First-principles data

Compound, Symmetry, Case, Theory, Remark, Result
adsorbate-free (111) surface of CoSi2 with Si/Co/Si as its top three atomic layers, -, "surface Co atom (bonded to 7 Si, and to Cl of the adsorbate; 0.5 Å below the adsorbate-free surface's top heavy atom) beside reacted InCl3 (split into Cl2In (on Co and Si) and Cl (on Co and Si)), areal coverage of 0.91 per square nanometer", r²SCAN ΔSCF on r²SCAN+rVV10 geometries, "its lab check passed, but had no case like this; other products may be lower", "Co 2p3/2 binding energy shift relative to the substrate peak -0.23 eV; Co 2p3/2 core-level shift excluding final-state screening, relative to the same line of the substrate -0.07 eV; final-state (screening) contribution to the Co 2p3/2 binding energy shift from the substrate line -0.16 eV"
CO2 on an amorphous SiO2 surface with an Si-CH3 density of 4.1 nm⁻², -, molecularly adsorbed at 0.69 per nm², HSE06-D3//r²SCAN+rVV10, "not checked against measurements; one small patch, and a learned potential made the glass; at best metastable, as a reacted form is lower in r2SCAN+rVV10", adsorption energy (negative if bound) -0.33 eV
CaHg2, P6/mmm, r2SCAN-relaxed structure, LAK, -, "ballistic-limit conductance per cross-sectional area, current crossing the (0001) plane 0.473 ×10¹⁵ S/m²; ballistic-limit conductance per cross-sectional area, current crossing the (10-10) plane 0.428 ×10¹⁵ S/m²; ballistic-limit conductance per cross-sectional area, current crossing the (11-20) plane 0.438 ×10¹⁵ S/m²; ballistic-limit conductance per cross-sectional area, current crossing the (10-11) plane 0.493 ×10¹⁵ S/m²"
gas-phase dissociative ionization e⁻ + AlMe2(iBu) → AlMe(iBu)⁺ + CH3 + 2 e⁻, -, -, CCSD(T)//ωB97X-D3(BJ), not checked against measurements, thermochemical reaction threshold ΔE(0 K) 9.38 eV
[Al(C2H6O2)(H2O)5]3+ in water, -, "octahedral, singlet, ligand bound by 1 alcohol OH, protonated at alcohol O and coordinated alcohol O; ligand, in any protonation state: ethylene glycol", B3LYP-D4/C-PCM with no outer waters, -, highest ν_harm 3802 1/cm
an isolated pair of neutral As and I atoms, -, "lowest electronic state found, classical scattering by the repulsive part of the potential, by centre-of-mass energy", scalar-relativistic Hartree-Fock, not checked against measurements, transport cross section at 100 eV 5.13 Å²; transport cross section at 300 eV 3.15 Å²; transport cross section at 1000 eV 1.74 Å²; transport cross section at 3000 eV 0.906 Å²
third transition state in the aqueous cleavage of the Ge-H bond of GeH(GeH3)(OH)-H (a cluster model of germanium) by OH⁻, -, "3 further explicit waters, etchant at 1 mol/L, associative path; at this point: H transfer", ωB97M-V/SMD//B3LYP-D4, -, IAO partial charge of the central Ge 1.03 e; IAO charge q(H) of the leaving atom -0.42 e
bare W(110), -, "full inhibitor layer of iodoethane (bound by EtI → C2H4* + I* + ½ H2), 1.48 nm² cell, 2.7 molecules per nm²", r²SCAN+rVV10, the first product reacted further, Φ 3.75 eV
"amorphous MoO3 slab with a surface OH density of 4.1 per nm², modeling the native oxide on molybdenum", -, "MoO2Br2 adsorbed, A = 1.46 nm² per cell", optB88-vdW//r²SCAN+rVV10, not checked against measurements; one patch of a glass that a learned potential made, energy change on adsorption of the intact molecule (negative if bound) -0.99 eV
dissociation of adsorbed SiH2CH3 into SiHCH3* and H* on Si-terminated Mo3Si(110), -, -, r²SCAN+rVV10//rev-vdW-DF2, not checked against measurements, reaction energy with each species adsorbed separately 0.15 eV
monoclinic (P21/c) Hf0.5Zr0.5O2 with Y on 6.25% of the cation sites and compensating vacancies on 1.56% of the O sites, -, "clamped to the polar phase's (001) plane at -2% biaxial strain, in its own lowest orientation, one quasi-random Hf15Zr15Y2O63 cell", r²SCAN+rVV10, -, effective coordination number of Y 6.7; mean Y bond length 2.243 angstrom; effective coordination number of Hf 6.5; mean Hf bond length 2.104 angstrom; effective coordination number of Zr 6.5; mean Zr bond length 2.118 angstrom
amorphous InGaZnO4 (cooled at 270 K/ps), -, "O atom (bonded to 2 Ga and 1 Zn; 3.23 Å from the defect) at interstitial H (charge -1; as H on metal; nearest metals Ga at 1.6 Å, Zn at 2.3 Å, Zn at 2.5 Å, In at 3.1 Å and Ga at 3.1 Å)", r2SCAN meta-GGA, such values missed their lab check; a learned potential made the glass; usually not the lowest form at this charge, ¹⁷O QCC (C_Q) 5.57 MHz; ηQ 0.85
Fe/Ni(111) (single adatom), -, -, transition-state theory on RPBE, the same calculation in r2SCAN+rVV10 missed its lab check on barriers, adatom hop rate per path along the easy diffusion direction at 25 °C 7.1e+10 s⁻¹
substitutional Si on the Ru site at the Σ7(321)[-111] symmetric tilt grain boundary in CsCl-type RuAl, -, areal solute density 1.0 atoms/nm², LAK + Landauer transport, the same calculation in r2SCAN missed its lab check on pure metals' clean boundaries; may not be converged, segregation-induced change in GB specific resistance 0.090 fΩ m²; resistance–area product (RA) 1.27 fΩ m²; average reflection probability R 63.4 %; Landauer G/A 0.4988 ×10¹⁵ S/m²
the gas-phase silylation BCl3 + SiHCl3 → BCl2SiCl3 + HCl, -, -, r²SCAN-D4//ωB97X-D3(BJ), not checked against measurements, ΔH of reaction at 298 K 89.4 kJ mol⁻¹
the reaction CH3NH* → CH2NH* + H* on Si-terminated NbSi2(10-12), -, -, harmonic transition-state theory on rev-vdW-DF2, this method missed its lab check on barriers, "log10 of the forward rate constant in s⁻¹ at 200 °C -0.2; log10 of the forward rate constant in s⁻¹ at 300 °C 2.1; log10 of the forward rate constant in s⁻¹ at 400 °C 3.7; lg(k_rev/s⁻¹) at 300 °C, site-normalised, unit coverages 5.6"
one Ag atom on free-standing monolayer 1H-MoS2 with O in place of one S of the upper face, -, -, rev-vdW-DF2 on r²SCAN+rVV10 geometries, not checked against measurements, "penetration barrier from above, relative to the landing site 6.18 eV; out-of-plane diffusion barrier across the sheet from the bottom side, from the landing site 6.13 eV"
the reaction SiBr2N(CH3)2* → SiBrN(CH3)2* + Br* on Si-terminated TiSi(210) (axes b < c < a), -, -, r²SCAN+rVV10//rev-vdW-DF2, the same calculation in rev-vdW-DF2 missed its lab check, "forward barrier Ea,fwd, referenced to the adsorbed reactant 0.01 eV"
SiI3OH adsorbate on the silicon-terminated (112) face of tetragonal-phase WSi2, -, -, optB88-vdW//rev-vdW-DF2, the same calculation in rev-vdW-DF2 missed its lab check on binding energies, "ΔG_ads (harmonic approximation, 200 °C, 10 Pa) 0.52 eV; ΔG_ads (harmonic approximation, 300 °C, 10 Pa) 0.80 eV; ΔG_ads (harmonic approximation, 400 °C, 10 Pa) 1.09 eV"
gaseous La(iPrCp)2, -, name: bis(isopropylcyclopentadienyl)lanthanum, B2GP-PLYP-D3(BJ)//ωB97X-D3(BJ), not checked against measurements; a ground state's spin is unsure, adiabatic electron affinity EA_ad 0.41 eV; anion VDE 0.40 eV
a 2-atom Ir cluster on Cu(111), -, unreacted with the surface, DFT (PBEsol), the same calculation in r2SCAN+rVV10 missed its lab check, energy of the heaped or upright form less the flat-lying form 2.33 eV
monoclinic HfO2, -, "Hf vacancy, charge state -4, free-carrier scattering neglected, defect concentration 1 × 10²⁰ cm⁻³, directionally averaged", r²SCAN + T-matrix and Boltzmann transport, this method missed its lab check on dopants that give free carriers; the defect's scattering is probably a little low; the change in the bonds probably reaches beyond the atoms calculated; the host's anharmonic force constants fit less well than usual; a lower structure may have been missed; this charge state may not be the stable one, relative lowering of the 300 K lattice thermal conductivity 36 %; 1/κ_defective − 1/κ_pristine at 300 K 44 m K/kW
"clean (010)-oriented NiSi surface (Pnma convention, b shorter than a and c)", -, "surface Ni atom (bonded to 4 Si, and to C and Al of the adsorbate; 0.4 Å above the adsorbate-free surface's top heavy atom) beside intact adsorbed AlEt3, areal coverage of 0.89 per square nanometer", RPBE ΔSCF on r²SCAN+rVV10 geometries, "its lab check passed, but had no case like this; the thin slab distorts; the surface is metastable, as it has a lower form; at best metastable, as a reacted form is lower", Ni 2p3/2 binding energy shift relative to the substrate peak -0.51 eV
short-circuited Pt(001)/PbTiO3(001)/Pt(001) capacitor with a tetragonal P4mm film, -, "17 cation planes thick, ending in TiO2, fcc Pt strained to fit the film, abrupt single-domain model, with Nb in place of all the outermost cations at its top interface, polarized toward the top interface", PBEsol on r²SCAN+rVV10 geometries, the same calculation in HSE06 missed its lab check, Schottky barrier for electrons ΦBn (P away from the contact) 0.72 eV; φBn at the interface where P points from the film into the electrode 0.54 eV; hole SBH at the interface on the tail side of the polarization vector 0.98 eV; hole barrier Φh at the interface with positive bound polarization charge 1.15 eV